Task: estimate the r2SCAN+U result for Cs2Cu2F7Rb (I4/mmm, No. 139).
Answer: magnetization M 0.0 μB per atom

Task: estimate the DFT (r2SCAN) result for NiCuSn2 (P21/m).
Answer: σ_abs/V for a small spherical nanoparticle in water at λ = 400–700 nm 13 μm²/μm³ and σ_abs/V for a small spherical nanoparticle in water at λ = 700–1350 nm 3.5 μm²/μm³

Q: What does DFT (r2SCAN) give for ordered Mg0.5Cd0.5S (I41/amd, No. 141)?
A: The Mg–S nearest-neighbor distance is 2.60 Å and the Cd–S nearest-neighbor distance is 2.67 Å.

Task: estimate the DFT (r2SCAN) result for Cs2Ga2O(BO3)2 (P21/c).
Answer: electron density-of-states effective mass 0.47 m0, effective density of states in the conduction band at 300 K 8e+18 per cm³, energy separation to the next conduction band 0.95 eV, hole effective mass m_p* 14 m0, density-of-states mass m_d* for holes 11 m0 and valence band effective density of states N_v at 300 K 9.4e+20 per cm³

Task: estimate the DFT (r2SCAN) result for InRh4Y3 (P4/mmm, No. 123).
Answer: number of electrons in occupied 4d states per Y atom 2.0, occupied Y 4d band center relative to the Fermi level -2.68 eV, number of electrons in occupied 4d states per Rh atom 8.4, occupied Rh 4d band center relative to the Fermi level -2.46 eV, number of electrons in occupied 5s states per In atom 1.1 and occupied In 5s band center relative to the Fermi level -6.49 eV

Q: What does DFT (r2SCAN) give for AgO5PZr (C2/c, No. 15)?
A: The energy above the ground-state hull is 39 meV atom⁻¹, the cohesive energy E_c is 5.79 eV atom⁻¹ and the density ρ is 4.84 g cm⁻³.

Task: estimate the DFT (r2SCAN) result for Ac3AlCu2O9 (P-3m1, No. 164).
Answer: electron density-of-states effective mass 1.8 m0, effective density of states in the conduction band at 300 K 5.8e+19 per cm³, CB1–CB2 separation within the CBM spin channel 0.74 eV, hole effective mass m_p* 2.1 m0, density-of-states mass m_d* for holes 6.4 m0 and valence band effective density of states N_v at 300 K 4e+20 per cm³

Q: What does r2SCAN+U give for CsF6KMo (P-31c, No. 163)?
A: The mean net atomic charge of Cs from Bader analysis is 0.95 e, the mean net atomic charge of K from Bader analysis is 0.91 e, the mean net atomic charge of Mo from Bader analysis is 2.62 e and the mean net atomic charge of F from Bader analysis is -0.75 e.

Q: What does DFT (r2SCAN) give for CuO24P6Sb3 (R3, No. 146)?
A: The magnitude of the Cu spin magnetic moment with spin-orbit coupling is 1.15 μ_B and the total spin moment M_spin with spin–orbit coupling (SOC) is 2.00 μB per formula unit.

Task: estimate the DFT (r2SCAN) result for Cu2LaO2PuTe2 (P4mm, No. 99).
Answer: Pu–O nearest-neighbor distance 2.35 Å, La–O nearest-neighbor distance 2.41 Å and Cu–Te nearest-neighbor distance 2.64 Å

Q: What does DFT (r2SCAN) give for La4MgAg3 (Pmmm)?
A: The width of the photon-energy range with hyperbolic dispersion is 0.00 eV and the mean imaginary part of the interband dielectric function from 800 to 2500 nm is 31.

Task: estimate the DFT (r2SCAN) result for B2Ca2Rh5Sb (P4/mbm, No. 127).
Answer: mean imaginary part of the interband dielectric function from 800 to 2500 nm 28

Q: What does DFT (r2SCAN) give for Ag2Mg3Pt (P-3m1, No. 164)?
A: The intensity reflection coefficient at 450 nm is 71 %, the intensity reflection coefficient at 550 nm is 73 %, the intensity reflection coefficient at 633 nm is 74 % and the intensity reflection coefficient at 650 nm is 76 %.

Q: What does hybrid DFT (HSE06) give for Ag2CdSe3SiTe (Cm, No. 8)?
A: The theoretical VBM–CBM gap is 1.2 eV.

Task: estimate the r2SCAN+rVV10 result for AgS8Sn3Tl2 (R3m, No. 160).
Answer: electric field gradient V_zz at Ag -0.59 ×10²¹ V/m², asymmetry parameter η of the Ag EFG tensor 0.00, electric field gradient V_zz at Sn 3.76 ×10²¹ V/m² and asymmetry parameter η of the Sn EFG tensor 0.03

Task: estimate the hybrid DFT (HSE06) result for FrI3Mg (P63/mmc, No. 194).
Answer: theoretical minimum direct band gap 4.18 eV, theoretical E_g^SOC 3.87 eV and theoretical direct band gap with SOC 3.89 eV